DFT results

| crystal | symmetry | system | functional | remark | electron affinity [eV] |
|---|---|---|---|---|---|
| TiSn3S2Se6 | - | tellurium atom occupying a sulfur lattice site (Te(S)) (next to 2 Sn and 1 Ti) in a sheet, 25% Te | WC | doubtful | 5.67 |
| V2CdCl6 | C2/m | sheet, 1 layer | DFT-HSE06 | not the ground state | 2.87 |
| ordered AlAs0.4Sb0.6(11-20) | R3m, #160 | 8.4 Å film | DFT (LDA) | - | 4.27 |
| Cs2NbSeCl5(100) | I4mm, #107 | 10.9 Å film | DFT-HSE06 | - | 4.20 |
| zirconium germanate (ZrGeO4) | I4_1/amd, #141 | (110) slab, 7.1 Å film | DFT-HSE06 | - | 3.60 |
| Hf3ZrS2Se6 | Pm, #6 | two-dimensional structure, 1 layer | r2SCAN+D3(BJ) | - | 5.05 |
| AuGaSe2(101) | P4_2/m, #84 | 8.8 Å film | DFT-HSE06 | - | 3.47 |
| CuGePS(11-20) | R3m, #160 | 9.3 Å film | r2SCAN+rVV10+SOC | - | 4.83 |
| La4N2SSe2(010) | C2/m, #12 | 6.0 Å film | GAM | - | 3.24 |
| K2PbSSe(010) | P2_1/m, #11 | 6.5 Å film | DFT-PBEsol | - | 1.78 |
| CdInAsS(11-20) | R3m, #160 | 12.7 Å film | DFT-HSE06 | - | 4.06 |
| ScSbO4 | P21/c | (001) surface, 7.9 Å film | HISS | - | 3.82 |
| SrScCuTe3(010) | P2_1/m, #11 | 10.5 Å film | DFT (LDA) | - | 4.29 |
| rhodium(III) bromide (RhBr3) | C2/m, #12 | two-dimensional structure, 2 layers | r2SCAN+D3(BJ) | - | 4.73 |
| InAl2P2Sb(100) | I-4m2, #119 | 8.2 Å film | sX-LDA | - | 4.21 |
| mercury selenide (HgSe) | - | neutral selenium-site vacancy (V(Se)) in a sheet, 32-atom cell | HSE03 | doubtful | 4.06 |
| Ga3Al2N2P3(100) | I-4m2, #119 | 7.2 Å film | vdW-DF3-opt2 | - | 4.54 |
| calcium peroxide (CaO2) | Immm, #71 | (001) slab, 11.4 Å film | HSEsol | - | 1.01 |
| ScAsS | P4/nmm | (100) surface, 10.9 Å film | DFT-PBEsol | - | 4.47 |
| PbSnS2 | - | (10-10) film, about 8 Å thick ({211} on the underlying cubic axes), with Zn for the outermost Pb | DFT-PBEsol | - | 4.30 |
| Sr2La4Sn3O2(101) | I4/mmm, #139 | 4.8 Å film | vdW-DF-C09 | - | 1.59 |
| TlSe-type In0.5Ga0.5Se(100) | I4/mcm, #140 | 4.0 Å film | DFT-HSE06 | - | 5.35 |
| BaAg2HfSe4 | I222 | (001) surface, 12.7 Å film | HSE03 | - | 3.52 |
| BaCaCdPAs(010) | Cmc2_1, #36 | 8.6 Å film | DFT-HSE06 | - | 1.45 |